According to DFT-r2SCAN, a Ga atom (bonded to 4 O; 3.60 Å from the defect) at an O vacancy (charge +2; the missing O was bonded to 1 Ga and 2 Zn; nearest metals Zn at 2.6 Å, Zn at 2.8 Å, Zn at 2.9 Å, Ga at 2.9 Å and Ga at 3.5 Å) in amorphous InGaZnO4 (remark: such values missed their lab check; a learned potential made the glass; the sign means little, as η is near 1) has a ⁷¹Ga quadrupolar coupling constant C_Q of 19.7 MHz and a quadrupolar asymmetry of 0.98. According to HSE06 on r²SCAN geometries, a Ga atom (bonded to 5 O; to 6 O without the defect; 2.15 Å from the defect) at an O vacancy (charge +2; the missing O was bonded to 2 In, 1 Ga and 1 Zn; nearest metals In at 2.1 Å, Ga at 2.2 Å, Zn at 2.5 Å, Zn at 3.6 Å and In at 3.6 Å) in a-In–Ga–Zn–O with cation ratio In:Ga:Zn = 1:3:2 (remark: such values missed their lab check; a learned potential made the glass) has a ⁷¹Ga quadrupolar coupling constant C_Q of 26.8 MHz. At the HSE06 on r²SCAN geometries level, a Ga atom (bonded to 4 O; 3.12 Å from the defect) at interstitial H (charge +1; as a hydroxyl; nearest metals Ga at 2.4 Å, Zn at 2.5 Å, Zn at 2.5 Å, Zn at 2.6 Å and Zn at 2.8 Å) in non-crystalline Ga-Zn oxide of metal composition Ga:Zn = 1:2 (remark: such values missed their lab check; a learned potential made the glass; includes a lasting rearrangement of the glass) shows a ⁷¹Ga quadrupolar coupling constant C_Q of 13.9 MHz. At the LAK on r²SCAN geometries level, a Ga atom (bonded to 4 O at 1.83 to 1.89 Å) (the lower in coupling of 2 such) in amorphous In-Ga oxide (In:Ga = 1:2) (defect-free, quenched sample 1) (remark: such values missed their lab check; a learned potential made the glass) shows a ⁷¹Ga quadrupolar coupling constant C_Q of 15.9 MHz. According to DFT-r2SCAN, a Ga atom (bonded to 4 O; 2.70 Å from the defect) at interstitial H (charge -1; as H on metal; nearest metals Zn at 1.6 Å, In at 2.1 Å, Ga at 2.7 Å, Zn at 2.8 Å and In at 3.2 Å) in amorphous In-Ga-Zn oxide (In:Ga:Zn = 2:1:1) (remark: such values missed their lab check; a learned potential made the glass; usually not the lowest form at this charge) has a ⁷¹Ga quadrupolar coupling constant C_Q of 13.9 MHz and a quadrupolar asymmetry of 0.38. At the HSE06 on r²SCAN geometries level, a Ga atom (with a share of the trapped electrons; neighbours O at 1.89, 1.90 and 1.92 Å; nearest metal Ga at 2.50 Å; 1.72 Å from the defect) at an O vacancy (charge 0; the missing O was bonded to 3 Ga; nearest metals Ga at 1.5 Å, Ga at 1.7 Å, Ga at 2.5 Å, In at 3.0 Å and Ga at 3.3 Å) in non-crystalline In-Ga oxide of metal composition In:Ga = 1:1 (remark: such values missed their lab check; a learned potential made the glass) shows a ⁷¹Ga quadrupolar coupling constant C_Q of 15.0 MHz and a quadrupolar asymmetry of 0.80. At the HSE06 on r²SCAN geometries level, a Ga atom (bonded to 4 O; 2.57 Å from the defect) at interstitial H (charge -1; as H on metal; nearest metals Ga at 1.7 Å, Ga at 1.8 Å, Ga at 2.6 Å, Ga at 3.2 Å and Ga at 3.4 Å) in a-Ga2O3 (remark: such values missed their lab check; a learned potential made the glass; usually not the lowest form at this charge) shows a ⁷¹Ga quadrupolar coupling constant C_Q of -17.0 MHz. According to DFT-r2SCAN, a Ga atom (bonded to 4 O at 1.83 to 1.92 Å) in a-In–Ga–Zn–O with cation ratio In:Ga:Zn = 4:1:1 (pristine structure from quench run 4) (remark: such values missed their lab check; a learned potential made the glass) has a ⁷¹Ga quadrupolar coupling constant C_Q of 27.5 MHz and a quadrupolar asymmetry of 0.40. At the HSE06 on r²SCAN geometries level, a Ga atom (neighbours O at 1.81, 1.87 and 1.93 Å; H at 1.56 Å; nearest metal Zn at 2.87 Å; 1.56 Å from the defect) at an O vacancy holding one H (charge +1; as H on metal; the missing O was bonded to 1 In, 1 Ga and 1 Zn; nearest metals Ga at 1.9 Å, Zn at 2.3 Å, In at 2.6 Å, Zn at 3.0 Å and In at 3.5 Å) in a-In–Ga–Zn–O with cation ratio In:Ga:Zn = 4:2:3 (remark: such values missed their lab check; a learned potential made the glass) shows a ⁷¹Ga quadrupolar coupling constant C_Q of 27.5 MHz and a quadrupolar asymmetry of 0.87. According to HSE06 on r²SCAN geometries, a Ga atom (bonded to 4 O; 3.79 Å from the defect) at interstitial H (charge -1; as H on metal; nearest metals In at 1.8 Å, In at 2.6 Å, In at 3.2 Å, In at 3.4 Å and Ga at 3.4 Å) in a-In–Ga–Zn–O with cation ratio In:Ga:Zn = 1:2:1 (remark: such values missed their lab check; a learned potential made the glass; usually not the lowest form at this charge; the sign means little, as η is near 1) has a ⁷¹Ga quadrupolar coupling constant C_Q of -6.4 MHz. At the HSE06 on r²SCAN geometries level, a Ga atom (bonded to 4 O; 3.07 Å from the defect) at interstitial H (charge -1; as H on metal; nearest metals Ga at 1.6 Å, Ga at 2.1 Å, Ga at 3.1 Å, In at 3.2 Å and In at 3.2 Å) in a-In–Ga–Zn–O with cation ratio In:Ga:Zn = 3:1:1 (remark: such values missed their lab check; a learned potential made the glass; usually not the lowest form at this charge) shows a ⁷¹Ga quadrupolar coupling constant C_Q of -27.3 MHz. At the HSE06 on r²SCAN geometries level, a Ga atom (bonded to 4 O; 3.95 Å from the defect) at an O vacancy holding one H (charge +1; as H on metal; the missing O was bonded to 3 Ga; nearest metals Ga at 2.0 Å, Ga at 2.4 Å, Ga at 2.5 Å, Ga at 3.1 Å and Zn at 3.5 Å) in non-crystalline Ga-Zn oxide of metal composition Ga:Zn = 5:1 (remark: such values missed their lab check; a learned potential made the glass) shows a ⁷¹Ga quadrupolar coupling constant C_Q of 16.1 MHz. At the DFT-r2SCAN level, a Ga atom (bonded to 4 O at 1.83 to 1.91 Å) in a-In–Ga–Zn–O with cation ratio In:Ga:Zn = 1:1:4 (pristine structure from quench run 4) (remark: such values missed their lab check; a learned potential made the glass) shows a ⁷¹Ga quadrupolar coupling constant C_Q of 23.9 MHz and a quadrupolar asymmetry of 0.35. According to LAK on r²SCAN geometries, a Ga atom (bonded to 4 O; to 5 O without the defect; 2.48 Å from the defect) at an O vacancy (charge +2; the missing O was bonded to 4 Ga; nearest metals Ga at 2.2 Å, Ga at 2.2 Å, Ga at 2.5 Å, Ga at 2.7 Å and Ga at 3.5 Å) in non-crystalline In-Ga oxide of metal composition In:Ga = 1:5 (remark: such values missed their lab check; a learned potential made the glass) has a ⁷¹Ga quadrupolar coupling constant C_Q of 31.4 MHz. According to HSE06 on r²SCAN geometries, a Ga atom (with a share of the trapped electrons; neighbours O at 1.84, 1.85 and 1.97 Å; nearest metal Ga at 2.46 Å; 1.34 Å from the defect) at an O vacancy (charge 0; the missing O was bonded to 1 In and 2 Ga; nearest metals Ga at 1.3 Å, Ga at 1.6 Å, In at 2.2 Å, In at 3.4 Å and Ga at 3.4 Å) in a-In–Ga–Zn–O with cation ratio In:Ga:Zn = 1:4:1 (remark: such values missed their lab check; a learned potential made the glass) has a ⁷¹Ga quadrupolar coupling constant C_Q of 28.8 MHz and a quadrupolar asymmetry of 0.52. At the LAK on r²SCAN geometries level, a Ga atom (bonded to 4 O; 2.57 Å from the defect) at interstitial H (charge +1; as a hydroxyl; nearest metals Ga at 2.3 Å, Ga at 2.5 Å, Ga at 2.6 Å, In at 2.7 Å and In at 3.5 Å) in amorphous In-Ga-Zn oxide (In:Ga:Zn = 2:2:1) (remark: such values missed their lab check; a learned potential made the glass; includes a lasting rearrangement of the glass) shows a ⁷¹Ga quadrupolar coupling constant C_Q of 18.1 MHz.